{"formula": "Mg₅TaO₃N₃", "sg": "C2/m", "xc": "HSE", "calculated electronic band gap [eV]": 2.81}
{"formula": "LiAgI₂", "sg": "P4/mmm", "xc": "HSE", "calculated electronic band gap [eV]": 1.77}
{"formula": "LiIn₂Se₃I", "sg": "Cm", "xc": "HSE", "calculated electronic band gap [eV]": 2.20}
{"formula": "KNO", "sg": "C2/m", "xc": "HSE06+D3", "calculated electronic band gap [eV]": 3.99}
{"formula": "Bi2TeS2", "sg": "R3m", "case": "start: r²SCAN", "xc": "GW (G0W0 from r2SCAN)", "calculated electronic band gap [eV]": 1.35}
{"formula": "SrSnN₂", "sg": "R3̄m", "xc": "HSE", "calculated electronic band gap [eV]": 2.29}
{"formula": "YPt₂Sn", "sg": "P6₃/mmc", "xc": "r²SCAN", "calculated electronic band gap [eV]": 0.00}
{"formula": "Cs₂CaF₄", "sg": "I4/mmm", "xc": "DD-r2SCANH with spin-orbit coupling", "calculated electronic band gap [eV]": 11.23}
{"formula": "Sr₂YSbO₆", "sg": "Fm3̄m", "xc": "HSE", "calculated electronic band gap [eV]": 5.50}
{"formula": "MgIn₂Se₄", "sg": "P2₁/m", "xc": "DD-RSH-CAM with spin-orbit coupling", "calculated electronic band gap [eV]": 2.24}
{"formula": "spinel MgIn2O4", "sg": "Fd-3m", "xc": "HSE", "calculated electronic band gap [eV]": 3.54}
{"formula": "LiSr2TcO6", "sg": "I4/m", "xc": "HSE", "calculated electronic band gap [eV]": 2.27}
{"formula": "LiWO₃", "sg": "R3c", "xc": "r²SCAN", "calculated electronic band gap [eV]": 0.00}
{"formula": "half-Heusler YNiBi", "xc": "HSE", "calculated electronic band gap [eV]": 0.31}
{"formula": "CaSc2CuC4", "sg": "Immm", "xc": "GGA-PBE", "calculated electronic band gap [eV]": 0.00}
{"formula": "cubic CsK₂Sb", "xc": "DD-r2SCANH with spin-orbit coupling", "calculated electronic band gap [eV]": 2.21, "measured": "band gap 1.0 eV (cubic, p-type photocathode)"}